Simulation summary

r²SCAN predicts that the (101) LaMgSi2 surface (space group I41/amd) (outermost layer La, subsurface Mg, La and Si) has a tensile surface stress averaged over directions of 0.8 N/m.

r²SCAN gives the (10-11) Rb5InPb8 surface (space group R-3m) (outermost layer a half layer of Rb, subsurface Rb and Pb) a tensile surface stress averaged over directions of 0.0 N/m.

r²SCAN gives the (100) YAgSn2S4 surface (space group P2/m) (outermost layer a half layer of AgSn, subsurface 2 S) a tensile surface stress averaged over directions of -0.2 N/m.

r²SCAN predicts that the (201) surface of MnZr2Se4 (space group C2/m) (ending in Se over Zr) has a tensile surface stress averaged over directions of 1.3 N/m.

r²SCAN gives the (100) surface of ZrNF (space group P21/c) (ending in F over Zr) a tensile surface stress averaged over directions of -3.9 N/m.

r²SCAN gives the (11-1) surface of PdSeO4 (space group C2/c) (ending in SeO2 over O) a tensile surface stress averaged over directions of -0.3 N/m.

r²SCAN gives the (111) B2 AgZn surface (outermost layer a half layer of Zn, subsurface Ag) a tensile surface stress averaged over directions of 1.2 N/m.

r²SCAN predicts that the (10-11) CeCu2Zn3 surface (space group P6/mmm) (outermost layer a half layer of Zn, subsurface Cu) has a tensile surface stress averaged over directions of 0.4 N/m.

r²SCAN gives the (103) α-molybdenum monoboride surface (outermost layer Mo, subsurface Mo and B) a tensile surface stress averaged over directions of 3.3 N/m.

r2SCAN+rVV10 predicts that the (130) facet of HfSe3 (hafnium triselenide) (space group Cmcm) (outermost layer Se, subsurface Se and HfSe) has a tensile surface stress averaged over directions of 0.3 N/m.

r²SCAN predicts that the (001) LuWO4Cl surface (space group P-1) (outermost layer O, subsurface W) has a tensile surface stress averaged over directions of 0.8 N/m.

r²SCAN gives the (11-20) Zr5CuBi3 surface (space group P63/mcm) (outermost layer Bi, subsurface Zr, 2 Bi, 2 Zr and Zr4Cu2) a tensile surface stress averaged over directions of 1.7 N/m.